| Formula | Space group | System | Method | Work function [eV] |
|---|---|---|---|---|
| Ti$_8$MgO$_6$ (11$\bar{3}$) | P2/m | - | r²SCAN | 3.55 |
| NiPt2Be3 | P-3m1 | (10-13) surface | r²SCAN | 5.13 |
| Zr4MoGe3 | I4/mcm | (112) surface | r²SCAN | 3.78 |
| BeMoB (10$\bar{1}$2) | P6$_3$/mmc | - | DFT-LDA | 5.01 |
| Ru2Ir2Si3P | P21/c | (20-1) surface | r²SCAN | 4.85 |
| GdCu5In | R-3m | (10-14) surface | r²SCAN | 3.30 |
| WPt4 | I4/m | (301) surface | r²SCAN | 4.94 |
| Au$_3$Cu$_7$Pt$_2$Y (100) | Imm2 | - | r²SCAN | 4.50 |
| Ni$_4$ScSi (041) | Cmmm | non-spin-polarized | r²SCAN | 4.26 |
| B35 SnCo (20$\bar{2}$1) | - | - | r²SCAN | 4.41 |
| Sc6Ta2C7 | P4332 | (100) surface | r²SCAN | 3.86 |
| La$_2$NS (01$\bar{1}$8) | R$\bar{3}$m | - | r²SCAN | 1.84 |
| PdNiW (032) | Pmmn | non-spin-polarized | r²SCAN | 4.96 |
| PrRu2Si2 | Fddd | (100) surface | r²SCAN | 4.04 |
| V$_5$B$_6$ (110) | Pmma | - | r²SCAN | 4.66 |
| Zr$_3$InC$_2$Bi (001) | P2$_1$/m | - | r²SCAN | 4.39 |
| Bi$_4$PtRh$_3$SrK (010) | P$\bar{1}$ | - | r²SCAN+rVV10 | 3.70 |
| AlCoSr$_2$O$_6$ (210) | Fm$\bar{3}$m | - | r²SCAN | 4.60 |
| Sc$_2$Y (10$\bar{1}$1) | P6/mmm | - | r²SCAN | 3.22 |
| Au$_3$Pt$_2$Ba (10$\bar{1}$0) | P6/mmm | - | r²SCAN | 3.04 |
| Sn2CoPr | P2_1/m, no. 11 | (100) face | r²SCAN | 3.47 |
| ZrSc$_2$O$_4$ (001) | Cmcm | - | r²SCAN | 3.49 |
| Co$_4$SiSb$_2$ (10$\bar{1}$6) | P6$_3$/mmc | - | r²SCAN | 4.65 |
| IrBaTe$_3$ (103) | Pnma | - | r²SCAN | 4.56 |
| LiSrCu | C2/m | (201) surface | r²SCAN | 2.65 |
| GaW$_6$Si (001) | Pmma | - | r²SCAN | 4.10 |
| FeCoN (100) | P4mm | - | r²SCAN | 3.63 |
| Co4Si | P-1 | (01-1) surface | r²SCAN | 4.41 |
| Ga$_6$Co$_5$Mn (112) | Immm | - | r²SCAN | 4.39 |
| L10 ZnPt (102) | - | - | GGA-PBEsol | 4.75 |
| Al$_2$GeC (10$\bar{1}$2) | P6$_3$/mmc | - | r²SCAN | 3.89 |
| Pb2Os2O7 | Fd-3m | (111) surface | r²SCAN | 4.29 |